[r2SCAN+rVV10 shifted to the HSE06 gap] SbXe2F9 (Cc): refractive index n at 13° from [100] (λ = 589 nm) = 1.48, refractive index at 589 nm for light polarized along b = 1.66, refractive index (589 nm, 27° from c) = 1.75
[DFT-r2SCAN] GaRhF6 (C2/m): E_g (r2SCAN, no SOC) = 2.24 eV